Simulation summary

compound  symmetry  system  method  remark  result
CuAsSe2  Pnma  Mn substituting for Cu, 6.25% Mn  r²SCAN+rVV10  doubtful: the moment doesn't fit the electron count, so bands are partly filled on this k-mesh  net spin magnetic moment per cell 5 Bohr magnetons; largest local spin magnetic moment μ_spin 4.292 Bohr magnetons
PdBaP(11-20) surface  P-6m2, hexagonal  thickness t = 10.4 Å  HSE06  -  workfunction 3.13 eV
ScSbSeTe2  C2/m  -  r²SCAN+D3(BJ)  -  conduction-band effective mass 0.55 m₀
NiCo  P-6m2, hexagonal  -  PBEsol  -  mean atomic volume 10.4 Å³ per atom